Computed values

With r²SCAN, we obtain for CoCuHf2 (Fm-3m) a free-carrier plasma frequency of 4.21 eV, a Fermi-surface rms average of vF of 4.53 ×10⁵ m/s, a ρ·λ of 13.8 ×10⁻¹⁶ Ω m² and a spin polarization of the current of 46 %.

Calculations on ordered Zr0.5Ti1.5Rh (P4mm) with r²SCAN yield a free-carrier plasma frequency of 3.51 eV, a Fermi-surface rms average of vF of 3.88 ×10⁵ m/s, a ρ·λ of 16.2 ×10⁻¹⁶ Ω m², a lowest plasma frequency ωp of 2.66 eV, a maximum plasma frequency of 3.86 eV and a ρλ product along the best axis of 13.6 ×10⁻¹⁶ Ω m².

With r²SCAN, we obtain for Mo3PdPtN (P213) a free-carrier plasma frequency of 1.36 eV, a Fermi-surface rms average of vF of 2.15 ×10⁵ m/s and a ρ·λ of 63.2 ×10⁻¹⁶ Ω m².

With r²SCAN, we obtain for Ga3Mg3Rh2 (Cmcm) a free-carrier plasma frequency of 4.18 eV, a Fermi-surface rms average of vF of 4.99 ×10⁵ m/s, a ρ·λ of 16.2 ×10⁻¹⁶ Ω m², a lowest plasma frequency ωp of 3.39 eV, a maximum plasma frequency of 5.12 eV and a ρλ product along the best axis of 14.3 ×10⁻¹⁶ Ω m².

Calculations on Ga2InPd2 (P-3m1) with r²SCAN yield a free-carrier plasma frequency of 5.59 eV, a Fermi-surface rms average of vF of 8.74 ×10⁵ m/s, a ρ·λ of 14.7 ×10⁻¹⁶ Ω m², a lowest plasma frequency ωp of 5.05 eV, a maximum plasma frequency of 5.85 eV and a ρλ product along the best axis of 13.7 ×10⁻¹⁶ Ω m².

With r²SCAN, we obtain for Lu3NiGa5 (P-62m) a free-carrier plasma frequency of 3.05 eV, a Fermi-surface rms average of vF of 5.15 ×10⁵ m/s, a ρ·λ of 28.4 ×10⁻¹⁶ Ω m², a lowest plasma frequency ωp of 3.02 eV, a maximum plasma frequency of 3.10 eV and a ρλ product along the best axis of 25.5 ×10⁻¹⁶ Ω m².

With r2SCAN+rVV10, we obtain for SrLa3As4 (P2/c) a free-carrier plasma frequency of 2.47 eV, a Fermi-surface rms average of vF of 2.98 ×10⁵ m/s, a ρ·λ of 25.6 ×10⁻¹⁶ Ω m², a lowest plasma frequency ωp of 2.35 eV, a maximum plasma frequency of 2.61 eV and a ρλ product along the best axis of 23.9 ×10⁻¹⁶ Ω m².

With r²SCAN, we obtain for NbSbSn (Fddd) a free-carrier plasma frequency of 2.68 eV, a Fermi-surface rms average of vF of 3.97 ×10⁵ m/s, a ρ·λ of 29.1 ×10⁻¹⁶ Ω m², a lowest plasma frequency ωp of 2.30 eV, a maximum plasma frequency of 2.93 eV and a ρλ product along the best axis of 25.1 ×10⁻¹⁶ Ω m².

Calculations on IrPtSn2 (P-3m1) with r²SCAN yield a free-carrier plasma frequency of 7.04 eV, a Fermi-surface rms average of vF of 10.1 ×10⁵ m/s, a ρ·λ of 10.2 ×10⁻¹⁶ Ω m², a lowest plasma frequency ωp of 5.52 eV, a maximum plasma frequency of 7.69 eV and a ρλ product along the best axis of 8.77 ×10⁻¹⁶ Ω m².

Calculations on Co2NiPd6 (C2/m) with r²SCAN yield a free-carrier plasma frequency of 5.25 eV, a Fermi-surface rms average of vF of 4.42 ×10⁵ m/s, a ρ·λ of 10.6 ×10⁻¹⁶ Ω m², a lowest plasma frequency ωp of 5.06 eV, a maximum plasma frequency of 5.48 eV and a ρλ product along the best axis of 10.0 ×10⁻¹⁶ Ω m².

Calculations on Ge2Lu2Mg (P4/mbm) with r²SCAN yield a free-carrier plasma frequency of 2.93 eV, a Fermi-surface rms average of vF of 5.49 ×10⁵ m/s, a ρ·λ of 32.6 ×10⁻¹⁶ Ω m², a lowest plasma frequency ωp of 2.57 eV, a maximum plasma frequency of 3.53 eV and a ρλ product along the best axis of 22.3 ×10⁻¹⁶ Ω m².

With r²SCAN, we obtain for terbium trialuminide (R-3m) a free-carrier plasma frequency of 3.85 eV, a Fermi-surface rms average of vF of 6.51 ×10⁵ m/s, a ρ·λ of 23.1 ×10⁻¹⁶ Ω m², a lowest plasma frequency ωp of 3.76 eV, a maximum plasma frequency of 4.02 eV and a ρλ product along the best axis of 22.0 ×10⁻¹⁶ Ω m².

Calculations on Mn5TaTi4 (P4/mmm) with r²SCAN yield a free-carrier plasma frequency of 4.06 eV, a Fermi-surface rms average of vF of 3.52 ×10⁵ m/s, a ρ·λ of 11.3 ×10⁻¹⁶ Ω m², a lowest plasma frequency ωp of 2.81 eV, a maximum plasma frequency of 4.56 eV and a ρλ product along the best axis of 8.77 ×10⁻¹⁶ Ω m².

With r²SCAN, we obtain for Sm3Pt7Sb4 (C2/m) a free-carrier plasma frequency of 3.14 eV, a Fermi-surface rms average of vF of 4.23 ×10⁵ m/s, a ρ·λ of 22.6 ×10⁻¹⁶ Ω m², a lowest plasma frequency ωp of 2.22 eV, a maximum plasma frequency of 4.01 eV and a ρλ product along the best axis of 14.8 ×10⁻¹⁶ Ω m².

With r²SCAN, we obtain for MnSc2Zn6 (P-3m1) a free-carrier plasma frequency of 3.97 eV, a Fermi-surface rms average of vF of 3.98 ×10⁵ m/s, a ρ·λ of 13.5 ×10⁻¹⁶ Ω m², a lowest plasma frequency ωp of 2.64 eV, a maximum plasma frequency of 4.48 eV and a ρλ product along the best axis of 10.8 ×10⁻¹⁶ Ω m².

Calculations on Li2MgPt2Si2 (R-3m) with r²SCAN yield a free-carrier plasma frequency of 6.33 eV, a Fermi-surface rms average of vF of 9.61 ×10⁵ m/s, a ρ·λ of 12.5 ×10⁻¹⁶ Ω m², a lowest plasma frequency ωp of 2.00 eV, a maximum plasma frequency of 7.62 eV and a ρλ product along the best axis of 8.73 ×10⁻¹⁶ Ω m².